Calculated properties

According to DFT (r2SCAN), La3(SeO3)4F (P63mc) has an average Bader volume of La of 17.6 Å^3, an average Bader volume of Se of 18.3 Å^3, an average Bader volume of O of 15.8 Å^3 and an average Bader volume of F of 13.6 Å^3.